Computed values

AuGeNbO5 (Pca21, no. 29) | r2SCAN meta-GGA | energy of formation: -1.88 eV/atom